With PBEsol ΔSCF on r2SCAN+rVV10 geometries, we obtain for a surface Co atom (bonded to 9 Co, and to C of the adsorbate; 0.1 Å above the adsorbate-free surface's top heavy atom; one of 3 alike) beside the adsorbed product of the step NMe2* → NMe* + CH3* (earlier: NMe2 is adsorbed alone) on adsorbate-free Co (0001) facet (θ = 1.19 nm⁻²) (remark: its lab check passed, but had no case like this; the product may have lower forms; about the mean of a spin-split line) a ΔBE(Co 2p3/2) vs. the substrate peak of -0.14 eV.